## alpha-sodium disilicate
hybrid DFT (HSE06) results
calculated least direct gap: 6.45 eV

## ThV2O7 (Pmmn)
r2SCAN+U results
calculated least direct gap: 3.29 eV

## PbSe (lead selenide) (Cmcm)
hybrid DFT (HSE06) results
calculated least direct gap: 1.29 eV
measured: PbSe (rocksalt, Fm-3m): smallest direct gap = 0.29 eV (300 K, direct)

## Rb2MgS3 (P-1)
hybrid DFT (HSE06) results
calculated least direct gap: 3.45 eV

## Cu4WO5 (I4)
r2SCAN+U+rVV10 results
calculated least direct gap: 1.64 eV

## HfOS (P213)
hybrid DFT (HSE06) results
calculated least direct gap: 4.78 eV
calculated band gap with spin-orbit coupling: 3.88 eV

## Ba4Ga2O7 (P2_1/c)
hybrid DFT (HSE06) results
calculated least direct gap: 5.07 eV
calculated band gap with spin-orbit coupling: 5.04 eV

## Gd2YMg2Si3O11N (I-4)
hybrid DFT (HSE06) results
calculated least direct gap: 3.77 eV
calculated band gap with spin-orbit coupling: 3.73 eV

## PbV2O7 (R-3c)
r2SCAN+U results
calculated least direct gap: 2.89 eV

## Sc3C2Cl (P-3m1)
hybrid DFT (HSE06) results
calculated least direct gap: 1.29 eV

## Cs2LiWAsSe3 (Cc)
DFT (r2SCAN) results
calculated least direct gap: 1.48 eV

## Cs4(SO4)Te (Pmc21)
hybrid DFT (HSE06) results
calculated least direct gap: 3.18 eV
density: 4.10 g/cm³
energy above competing phases: 12 meV/atom

## GaAlSi2Se2 (R-3m)
hybrid DFT (HSE06) results
calculated least direct gap: 1.74 eV
calculated band gap with spin-orbit coupling: 1.72 eV

## Ac3CdP3Te (R3m)
r2SCANh results
calculated least direct gap: 1.33 eV
density: 6.59 g/cm³
energy above competing phases: 48 meV/atom

## Tl2Ta4O11 (R-3c)
hybrid DFT (HSE06) results
calculated least direct gap: 3.39 eV
calculated band gap with spin-orbit coupling: 3.13 eV
density: 10.11 g/cm³
energy above competing phases: 26 meV/atom

## Ba5In3HfTa3O18 (P21/m)
DFT (r2SCAN) results
calculated least direct gap: 3.11 eV